With PBE0@PBE, we obtain for trigonal PbMgSeTe (P3m1, no. 156) a calculated band-gap energy of 2.0 eV.
With GGA-PBE, we obtain for Na5FBr4 (I4/mmm) (on the lattice of Ag5FBr4) a calculated band-gap energy of 3.6 eV.
With WC, we obtain for monoclinic ordered Sn0.25Si0.75O2 (C2, no. 5) a calculated band-gap energy of 3.4 eV.
With PBE0@PBE, we obtain for rhombohedral Cd5ZnS6 (R3, no. 146) a calculated band-gap energy of 3.0 eV.
With GGA-PBEsol, we obtain for hexagonal ordered W0.6Mo0.4N (P-6m2, no. 187) (-0.8% [11-20] uniaxial strain) a calculated band-gap energy of 0.0 eV.
With r²SCAN, we obtain for HfSiO4 (P-3m1) a calculated band-gap energy of 4.4 eV. Measurements on HfSiO4 (amorphous) find a band gap of 6.0 eV.
Calculations on orthorhombic InAl2PAs2 (Imm2, no. 44) with GGA-PBEsol yield a calculated band-gap energy of 1.3 eV.
Calculations on HfZrS4 (P-3m1) (-4.5% uniaxial strain along [1-100]) with LDA yield a calculated band-gap energy of 0.3 eV.
With HSEsol, we obtain for TiGe (F-43m) (remark: doubtful: the step to a band edge, which was taken from another method's bands, may not hold here) a calculated band-gap energy of 0.7 eV.
Calculations on orthorhombic KAlSTe (Pmm2, no. 25) (under 3 GPa pressure) with GGA-PBE yield a calculated band-gap energy of 0.0 eV.
Calculations on tetragonal NbVCo3Cu3 (P-4m2, no. 115) with GGA-PBE yield a calculated band-gap energy of 0.0 eV.
Calculations on SbAl2P3 (P3m1) with HSE06 yield a calculated band-gap energy of 0.0 eV.
Calculations on double perovskite Cs2InSbBr6 (-3% equibiaxial strain in (111)) with GGA-PBEsol yield a calculated band-gap energy of 0.0 eV.
Calculations on monoclinic W3MoS4Se4 (Pm, no. 6) (-1.5% [010] uniaxial strain) with HSE06@PBE yield a calculated band-gap energy of 1.2 eV.
Calculations on TaNbO5 (P2/m) (+2.25% biaxial strain in the (001) plane) with LDA yield a calculated band-gap energy of 2.3 eV.
Calculations on hexagonal TaSSe (P6_3mc, no. 186) with RPBE yield a calculated band-gap energy of 0.0 eV. When TaSSe (phase not stated) is measured, the band gap is 0 eV (a metal, no gap).
With r²SCAN0, we obtain for Al3As2Sb (Pm) a calculated band-gap energy of 2.6 eV.
Calculations on TiSiC2 (P63mc) with GGA-PBEsol yield a calculated band-gap energy of 1.0 eV.
Calculations on hexagonal ScNbTe4 (P-6m2, no. 187) with PBE+D3(BJ) yield a calculated band-gap energy of 0.0 eV.
Calculations on rhombohedral ordered AlP0.5As0.5 (R3m, no. 160) (-1.2% equibiaxial strain in (0001)) with r²SCAN yield a calculated band-gap energy of 1.6 eV.
Calculations on Pb2HfZrO6 (P4/mmm) with WC yield a calculated band-gap energy of 2.3 eV.
Calculations on monoclinic Mg3SeTe2 (C2/m, no. 12) with r²SCAN yield a calculated band-gap energy of 1.0 eV.
Calculations on cubic Cs2AgLaCl6 (Fm-3m, no. 225) with HSEsol yield a calculated band-gap energy of 5.1 eV.
With LDA, we obtain for rhombohedral Ta6Cr7 (R-3m, no. 166) (using the W6Cr7 cell parameters) a calculated band-gap energy of 0.0 eV.